DFT results

When a (1 0 0)-oriented surface of Ni$_6$SiS$_2$ (I4mm, No. 107) (film thickness 5.2 Å) is calculated with HISS, the density of states within about 0.2 eV of the Fermi level is 0.331 states/eV per atom. We ran MS0 on Pd3Au4 (Immm) and found that its density of states within about 0.2 eV of the Fermi level is 0.641 states/eV per atom. We ran r²SCAN+D3(BJ) on a (11$\bar{2}$0)-oriented surface of Sr$_2$CaAg$_3$ (P$\bar{3}$m1, No. 164) (film thickness 8.0 Å) and found that its density of states within about 0.2 eV of the Fermi level is 0.724 states/eV per atom. We ran WC on a (1 0 0)-oriented surface of Sc$_3$Pd$_7$ (C2/m, No. 12) (film thickness 14.1 Å) and found that its density of states within about 0.2 eV of the Fermi level is 0.377 states/eV per atom. We ran HISS on a (110)-oriented film of WRu$_2$Si (around 8 Å in thickness, indices relative to the ordered structure's axes, outermost Ru exchanged for Ni) (remark: doubtful) and found that its density of states within about 0.2 eV of the Fermi level is 0.368 states/eV per atom. We ran GGA-PBEsol on a (11$\bar{2}$0)-oriented surface of YZrB$_4$ (P6/mmm, No. 191) (film thickness 6.4 Å) and found that its density of states within about 0.2 eV of the Fermi level is 0.556 states/eV per atom. We ran MVS on the (001) surface of ZnInGa (C2/m) (17.9 Å film) (remark: doubtful: the run may have ended in a false, metastable or unconverged electronic or spin state) and found that its density of states within about 0.2 eV of the Fermi level is 0.383 states/eV per atom. When a (0001)-oriented film of Mn$_3$Fe (approximately 12 Å in thickness, {0001}-oriented with respect to the parent hexagonal axes) is calculated with mBEEF, the density of states within about 0.2 eV of the Fermi level is 0.988 states/eV per atom. We ran r²SCAN on a (0 0 1)-oriented surface of YCo$_2$In (Pmma, No. 51) (film thickness 14.1 Å) and found that its density of states within about 0.2 eV of the Fermi level is 0.610 states/eV per atom, its spin polarisation near the Fermi level is -2.75 % and its largest spin moment on one atom is 1.920 μB. When Ba$_3$Al$_2$Ge$_2$ (Immm, No. 71) is calculated with BEEF-vdW, the density of states within about 0.2 eV of the Fermi level is 0.440 states/eV per atom. We ran LDA on a (1 0 0)-oriented surface of ZrAsS (Immm, No. 71) (film thickness 7.2 Å) and found that its density of states within about 0.2 eV of the Fermi level is 0.268 states/eV per atom. We ran HSE on the (100) surface of CoPt4Ni4 (I4/mmm) (4.0 Å film) and found that its density of states within about 0.2 eV of the Fermi level is 0.265 states/eV per atom, its spin polarisation near the Fermi level is -0.91 % and its largest spin moment on one atom is 2.503 μB. When SrMgCu$_2$Ga$_2$ (P$\bar{3}$m1, No. 164) is calculated with r²SCAN, the density of states within about 0.2 eV of the Fermi level is 0.345 states/eV per atom. We ran GGA-PBEsol on CaZnSn (F$\bar{4}$3m, No. 216) and found that its density of states within about 0.2 eV of the Fermi level is 0.139 states/eV per atom, its shear modulus (Hill average) is 33.83 GPa, its Young's modulus (Hill average) is 82.89 GPa, its elastic constant C11 is 99.95 GPa, its elastic constant C12 is 25.35 GPa and its elastic constant C44 is 31.70 GPa. We ran EV93 on the (110) surface of LaYAgZn (P4mm) (10.2 Å film) and found that its density of states within about 0.2 eV of the Fermi level is 1.100 states/eV per atom. When a (0 0 1)-oriented surface of Al (P4$_1$32, No. 213) (film thickness 10.4 Å) is calculated with mBEEF, the density of states within about 0.2 eV of the Fermi level is 0.408 states/eV per atom.